{"formula": "bare (110)-oriented tantalum surface", "case": "surface Ta atom (bonded to 10 Ta, and to Si and I of the adsorbate; 0.1 Å above the adsorbate-free surface's top heavy atom) beside reacted SiH2I2 (split into SiH (on Ta), H (on Ta) and 2 × I (on Ta)), adsorption density 0.81 nm⁻²", "xc": "r²SCAN on r²SCAN+rVV10 geometries", "remark": "other products may be lower", "Ta Bader charge (ground state) [e]": 0.32, "Bader charge on core-ionised Ta, counting the hole's positive charge [e]": -0.43}